crystal, space group, method, remark, hole conductivity effective mass (directional harmonic mean) [mₑ]
CaSWO6, P3, HSE06, doubtful, 5.962
CaBiS2Cl, C2/m, r2SCAN, -, 1.842
Li2SnO3 (lithium stannate), Cmmm, PBEsol, doubtful, 1.411
K3InNb2O8, P-3m1, r2SCAN, -, 2.463
BaGaAlS4, P4/nbm, r²SCAN+D4, -, 0.755
Sr2SH2, I4/mmm, PBEsol, doubtful, 1.274
ZrPtGe, F-43m, TM, -, 0.407
HfZr2S5Se, P3m1, r2SCAN, -, 0.339